Within rVV10, a neutral Cu interstitial in Pb4SSe3 (Pmm2) (32-atom cell, from the pure elements) is found to have a formation enthalpy of 1.15 eV.
Within vdW-DF, the rhombohedral Sc$_2$Rh$_4$ZnSn(10$\bar{1}$0) surface (R$\bar{3}$m) (film thickness 3.8 Å) is found to have a density of electronic states g(E) within roughly 0.2 eV on either side of the Fermi level of 0.439 states/eV per atom.
Within vdW-DF2, a Cd-on-Ca substitution in rhombohedral Ba$_2$CaBiO$_6$ (R$\bar{3}$) (1/4 substitution) (remark: doubtful: it includes the strain energy of another functional's geometry) is found to have a substitutional energy of 4.84 eV.
orthorhombic Sc$_5$In$_3$N$_8$ (Cmmm) was studied in PBEsol, where its theoretical largest energy gap near the Fermi level equals 0.744 eV and its theoretical HOMO-LUMO gap equals 0.744 eV.
cubic MnTiF$_6$ (Fm$\bar{3}$m) was studied in PBEsol+SOC, where its magnetic moment equals 0.62 μB/atom.
trigonal Rb$_2$ZrF$_6$ (P$\bar{3}$m1) was studied in HISS, where its theoretical largest energy gap near the Fermi level equals 10.38 eV and its theoretical HOMO-LUMO gap equals 10.38 eV.
Within LDA, the tetragonal Sc$_2$ZrIn(100) surface (I$\bar{4}$m2) (film thickness 8.7 Å) (remark: doubtful: it includes the strain energy of another functional's geometry) is found to have a surface energy per unit area of 1.61 J/m2.
N substituting for C in Hf4AuC2S (P-6m2) (1 in 8) was studied in r2SCAN+SOC (remark: doubtful: it includes the strain energy of another functional's geometry), where its substitutional energy equals -1.27 eV.
the cubic Nb$_4$GeSe$_8$(001) surface (F$\bar{4}$3m) (film thickness 10.4 Å) was studied in r2SCAN+SOC (remark: doubtful: it includes the strain energy of another functional's geometry), where its surface energy per unit area equals 0.27 J/m2.
orthorhombic MgSi$_2$O$_5$ (Cmcm) was studied in rVV10, where its theoretical minimum direct energy gap equals 4.876 eV.
Within MS-PBEl, Li substituting for Ru in RuN2 (Pnnm) (1 in 8) (remark: doubtful: it includes the strain energy of another functional's geometry) is found to have a substitutional energy of -0.86 eV.
tetragonal CaMgZn$_2$Al (I$\bar{4}$m2) was studied in r2SCAN+rVV10, where its density of electronic states g(E) within roughly 0.4 eV on either side of the Fermi level equals 0.452 states/eV per atom.
The (110) surface of RuPdP (F-43m) (7.8 Å film) was studied in r²SCAN, where its mean distance to the closest neighbouring atom equals 2.348 angstrom, its vertical distance between the film's topmost and bottommost nuclei equals 6.007 angstrom and its shortest nearest-neighbor distance equals 2.299 angstrom.
Within HSE06, a Ca-on-Ba substitution (site 2 of 2) in trigonal Ba$_3$ScZr$_2$O$_9$ (P$\bar{3}$m1) (1/6 substitution) is found to have a density of electronic states g(E) within roughly 0.4 eV on either side of the Fermi level of 0.500 states/eV per atom.
Within HSEsol, Sb substituting for Ir in Ba4IrO6 (R-3c) (1 in 4) is found to have a theoretical largest energy gap near the Fermi level of 2.223 eV, a theoretical HOMO-LUMO gap of 0.330 eV, a net spin magnetisation per cell of 2 μ_B and a maximum local spin moment of 0.998 μ_B.
Within PET-OMat-S (machine-learned potential), the (100) surface of Zr2Ni2Sn (P42/mnm) (14.0 Å film) is found to have a surface energy per unit area of 1.65 J/m2.
Within optPBE-vdW, a Bi-on-Mg substitution in α-PbO2-type MgF$_2$ (1/8 substitution) is found to have a net spin magnetisation per cell of 0.999 μ_B and a maximum local spin moment of 0.435 μ_B.
Pt substituting for V in B2 VRu (Pm-3m) (1 in 16) was studied in PBEsol, where its substitutional energy equals -0.27 eV.
A nanosheet of orthorhombic TaNiTe$_2$ (Pmna) (1L) was studied in r2SCAN+rVV10, where its WF equals 4.42 eV.
A Ge-on-Ga substitution in chalcopyrite CuGaS$_2$ (1/8 substitution) was studied in HSE06 (remark: doubtful), where its theoretical largest energy gap near the Fermi level equals 0.730 eV, its net spin magnetisation per cell equals 0.500 μ_B and its maximum local spin moment equals 0.089 μ_B. Measurements on undoped CuGaS2 (chalcopyrite, I-42d) find a band gap of 2.5 eV (298 K).
Within PBEsol, orthorhombic KRbCdCl$_2$Br$_2$ (Cmcm) is found to have a ΔH$_{mix}$ relative to Rb$_2$CdCl$_2$Br$_2$ (I4/mmm) and K$_2$CdCl$_2$Br$_2$ (I4/mmm) of 1.104 meV per atom.
A Se-on-S substitution (next to 1 Ag, 2 Y and 1 Zr) in orthorhombic YAgZrS$_4$ (Imma) (1/16 substitution) was studied in HSE06, where its theoretical largest energy gap near the Fermi level equals 1.438 eV and its theoretical HOMO-LUMO gap equals 1.438 eV.
the full-Heusler Ba$_2$AuSb(110) surface (film thickness 11.5 Å) was studied in HISS, where its electron affinity (EA) equals 2.43 eV.
Within PBEsol, hexagonal Ta$_4$AuC$_2$As (P$\bar{6}$m2) is found to have a density of electronic states g(E) within roughly 0.2 eV on either side of the Fermi level of 0.356 states/eV per atom, a Voigt–Reuss–Hill shear modulus of 115.7 GPa, a Hill-averaged Young's modulus of 298.1 GPa, a single-crystal elastic constant C11 of 367.2 GPa, a single-crystal elastic constant C12 of 124.0 GPa and a single-crystal elastic constant C13 of 191.5 GPa.